Simulation summary

Ga on Si's site next to interstitial H in α-quartz SiO2 (P3221) (in its lowest form at each charge) was studied in DD-r2SCAN (remark: not checked against measurements), where its relaxation volume at charge +1, Fermi level at the top of the valence band equals 8.3 Å3 and its relaxation volume for q = +1, EF at the CBM equals 29.0 Å3.
Within HSE06 ΔSCF on r2SCAN+rVV10 geometries, a surface O atom (bonded to 3 Zr; 2.6 Å below the adsorbate-free surface's top heavy atom) beside reacted MoO2Cl2 (split into ClMoO2 (on O and Zr) and Cl (on Zr)) on clean m-ZrO₂(001) (adsorption density 0.93 nm⁻²) (remark: its lab check passed, but had no case like this; the surface is metastable, as it has a lower form; other products may be lower) is found to have a binding energy Eb of the oxygen 1s level with respect to the vacuum level of the surface without adsorbates (calibrated to one measured line) of 535.38 eV and a ΔBE(O 1s) vs. the substrate peak of -0.30 eV.
A defect pair of a substitutional selenium impurity and a substitutional tin impurity (SeSi–SnSi) in diamond cubic Si (+1 charge state, S = 1/2, near-C3v symmetry) was studied in DD-PBE0 on HSE06 geometries (remark: probably depends on the cell's size), where its sum of Se atomic spin populations equals 0.03 electrons, its sum of Si atomic spin populations equals 0.91 electrons and its sum of Sn atomic spin populations equals 0.06 electrons.
Oxygen-site sulfur (SO) in cubic La₂O₃ was studied in DD-RSH-CAM (remark: a further charge may be stable), where its most positive stable charge state equals 6 e and its lower limit of the stable charge states equals -1 e.
An O atom (bonded to 1 In, 1 Ga and 1 Zn; to 1 In, 1 Ga and 2 Zn without the defect; 2.25 Å from the defect) at an O vacancy (charge +2; the missing O was bonded to 1 In, 1 Ga and 2 Zn; nearest metals Zn at 1.5 Å, Ga at 2.3 Å, In at 2.4 Å, Ga at 3.2 Å and Zn at 3.3 Å) in low-density non-crystalline InGaZnO₄ (mass density 5.53 g/cm³) was studied in DFT-r2SCAN (remark: such values missed their lab check; a learned potential made the glass), where its ¹⁷O QCC (C_Q) equals 3.89 MHz and its EFG asymmetry parameter η equals 0.43.
Within DFT-HSE06, N on O's site next to a vacancy of Al in theta-Al2O3 (C2/m) (charge -3, spin 1/2, on the Al site with 4 O at a mean 1.77 Å and the O site with 3 Al at a mean 1.83 Å, about Cs symmetry, nucleus: Al with 4 O at 1.75 to 1.78 Å, 4.25 Å from the atom with the most spin) (remark: the isotropic part lacks core polarization) is found to have a smallest-magnitude principal component of A(²⁷Al) of 5.17 MHz, an intermediate-magnitude principal component of A(²⁷Al) of 5.26 MHz and a largest-magnitude principal component of A(²⁷Al) of 7.42 MHz.
layered hexagonal AlN alloyed with Be and Ti (12.5% and 12.5% of the cation sublattice, respectively), flat layers imposed (relaxed lattice parameters and positions (zero stress), one Al₃₆Be₆Ti₆N₄₈ SQS, no configurational averaging) was studied in DFT-PBEsol (remark: not checked against measurements), where its lattice constant a equals 3.279 angstrom and its c-axis lattice constant equals 4.182 angstrom.
AlMe2(OiPr) adsorbed on chlorinated monoclinic HfO2(-111), with 2.3 terminal Cl and 6.9 bridging Cl per nm² (non-dissociative adsorption, θ = 0.76 nm⁻²) was studied in ωB97M-V//r2SCAN+rVV10 (remark: not checked against measurements; counts from the monomer, though the vapour can be largely dimers), where its electronic adsorption energy ΔE_ads, exothermic negative equals -0.93 eV.
An O atom (bonded to 4 In; 3.47 Å from the defect) at interstitial H (charge -1; as a hydroxyl; nearest metals In at 2.6 Å, In at 2.7 Å, In at 2.7 Å, In at 2.7 Å and In at 2.9 Å) in amorphous In2O3 was studied in LAK on r2SCAN geometries (remark: such values missed their lab check; a learned potential made the glass; it may ionize in a larger cell; metals trap two of the electrons, and in HSE06 such forms are almost never as stable as charge +1), where its ¹⁷O QCC (C_Q) equals -1.43 MHz.
The etch step NF3(g) → F (on 1 Mg) + NF2 (on 3 Mg and 1 O), with the surface's O-Mg and Mg-O parted (NF3 breaking its N-F bond) on clean MgO(100) surface (A_cell = 1.41 nm²) was studied in r2SCAN+rVV10 (remark: not checked against measurements), where its activation energy Ea with respect to the adsorbed reactant state equals 1.01 eV, its TS energy relative to isolated reactants equals 0.66 eV, its activation energy of the reverse reaction equals 1.53 eV and its overall energy barrier (largest rise from any state to a later one) equals 1.01 eV.
Within DFT-r2SCAN, an O atom (bonded to 2 Ga and 1 Zn; 3.79 Å from the defect) at interstitial H (charge -1; as a hydroxyl; nearest metals Ga at 2.3 Å, Ga at 2.4 Å, Ga at 2.6 Å, Zn at 2.7 Å and Ga at 3.1 Å) in amorphous Ga-Zn-O with Ga:Zn = 5:1 (remark: such values missed their lab check; a learned potential made the glass; metals trap two of the electrons) is found to have a ¹⁷O QCC (C_Q) of 3.56 MHz and an EFG asymmetry parameter η of 0.45.
a single Mg adatom on Ti(0001) was studied in transition-state theory on RPBE with PBEsol's prefactor (remark: the same calculation in r2SCAN+rVV10 missed its lab check on barriers; only a scale, as the barrier is under 3 kT), where its adatom hop rate per path along the easy diffusion direction at 25 °C equals 7.7e+10 s⁻¹, its adatom hop rate per path along the easy diffusion direction at 100 °C equals 1.2e+11 s⁻¹, its adatom hop rate per path along the easy diffusion direction at 250 °C equals 2.1e+11 s⁻¹ and its adatom hop rate per path along the easy diffusion direction at 400 °C equals 2.9e+11 s⁻¹.
Within r2SCAN ΔSCF on r2SCAN+rVV10 geometries, a C atom (in C2H6In; bonded to 3 H and In; one of 2 alike) of the adsorbed product of the step InMe3 → InMe2* + Me* on clean rutile TiO₂(110) (adsorption density 0.87 nm⁻²) (remark: its lab check passed, but had no case like this; the product may have lower forms) is found to have a binding energy Eb of the carbon 1s level with respect to the vacuum level of the surface without adsorbates (calibrated to one measured line) of 289.54 eV.
Within DFT-r2SCAN, an O atom (bonded to 1 In, 1 Ga and 1 Zn; 2.90 Å from the defect) at an O vacancy with one H 4.4 Å away (charge -1; as H on metal; the missing O was bonded to 3 In; the metals nearest to the vacant site are In at 1.5 Å, In at 2.2 Å, Ga at 2.5 Å, In at 2.7 Å and In at 3.5 Å) in amorphous multicomponent oxide with In, Ga and Zn cations in a mole ratio of 3:1:2 (remark: not checked against measurements; a learned potential made the glass; it may ionize in a larger cell; metals trap two of the electrons, and in HSE06 such forms are almost never as stable as charge +1; includes a lasting rearrangement of the glass; without the cell's charged background, about 0.2 eV higher per unit of positive charge; with the core hole its sign may differ) is found to have an initial-state contribution to the O 1s binding energy shift from the average over O atoms in the defect-free film of -0.35 eV and a change in the atom's initial-state O 1s binding energy on introducing the defect of -0.01 eV.
Within RPBE//rev-vdW-DF2, the reaction SiClF2* → SiClF* + F* on Si-terminated ZrSi2(021) (axes c < a < b) is found to have a reaction barrier measured from the adsorbed reactant of 1.21 eV.
In on Sn's site next to In on Sn's site in rutile SnO2 (P42/mnm) (charge -1, spin 1/2, about Cs symmetry, nucleus: Sn with 6 O at 2.01 to 2.12 Å, 2.12 Å from the atom with the most spin) was studied in r2SCAN on HSE06 geometries (remark: the isotropic part lacks core polarization), where its isotropic ¹¹⁹Sn hyperfine coupling constant A_iso equals 157 MHz and its anisotropic ¹¹⁹Sn hyperfine coupling constant b (A∥ = a + 2b) equals 5.81 MHz.
Within harmonic transition-state theory on optB88-vdW//rev-vdW-DF2, the reaction MoF6* + BH2* → MoF5* + BH2F* on Mo(111) (remark: the same calculation in rev-vdW-DF2 missed its lab check on barriers; the path may rise further; only an estimate, as no saddle converged) is found to have a common logarithm of the rate constant of the forward reaction in s⁻¹ per site, at 200 °C and unit coverages of 8.3, a common logarithm of the rate constant of the forward reaction in s⁻¹ per site, at 300 °C and unit coverages of 8.8, a common logarithm of the rate constant of the forward reaction in s⁻¹ per site, at 400 °C and unit coverages of 9.2 and a log10 of the reverse rate coefficient in s⁻¹ per surface site at 300 °C, for unit coverages of the reacting species of -2.1.
Within harmonic transition-state theory on r2SCAN+rVV10//rev-vdW-DF2, the reaction Rh(EtCp)(chd)* + O* → Rh(cyclo[C(CHCH3)CHCHCHCH])(chd)* + OH* on Rh(211) precovered with 7.9 O per nm² (1.78 nm² cell, chd: 1,3-cyclohexadiene) (remark: the same calculation in rev-vdW-DF2 missed its lab check on clean surfaces' barriers; the layer rearranges into a higher form than its reference, and a lower one may exist; an adsorbate's ring lies on the surface, and has nearly left its metal; the slab's lower magnetic state isn't used; may be too fast, as any rise to the separated fragments isn't counted) is found to have a common logarithm of the rate constant of the forward reaction in s⁻¹ per site, at 200 °C and unit coverages of -0.5, a common logarithm of the rate constant of the forward reaction in s⁻¹ per site, at 300 °C and unit coverages of 2.0 and a common logarithm of the rate constant of the forward reaction in s⁻¹ per site, at 400 °C and unit coverages of 3.7.
Within ωB97M-V/SMD//B3LYP-D4, the transition state in the aqueous oxidation of the Si-Si bond of SiH(OSiH3)(SiH3)-SiH3 (a cluster model of silicon's native oxide) by H2O2 with HCl (3 further explicit waters, etchant at 1 mol/L, its parts already together, one-step oxidation; at this point: 2 Si-O bonds form, Si-Si breaks, O-O breaks and 2 H transfers) is found to have a Wiberg index of the scissile Si–Si bond to the leaving group of 0.82, a q_IAO(central Si) of 0.81 e, an intrinsic atomic orbital (IAO) charge of the departing silicon of 0.34 e and a Wiberg index of the developing Si···O bond of 0.42.
Within LAK with a full core hole on r2SCAN geometries, an O atom (neighbours Ga at 1.86 Å (which has 4 O), Zn at 1.98 Å (4 O), Zn at 2.06 Å (4 O), In at 2.25 Å (6 O)) in amorphous multicomponent oxide with In, Ga and Zn cations in a mole ratio of 2:1:3 (quenched, defect-free, sample ID 6, 1 eV broadening applied, energy calibrant: measured ZnO peak) (remark: such values missed their lab check; a learned potential made the glass) is found to have a X-ray absorption onset E_onset at the O K edge (0.25 Mb criterion) of 532.52 eV, an O K-edge XAS intensity-weighted average energy (IWAE, 528–548 eV) of 538.35 eV, an E_peak (O K-edge XAS, peak 1 of 2) of 535.3 eV and an energy position of oxygen K-edge XANES peak 2 of 2 of 538.4 eV.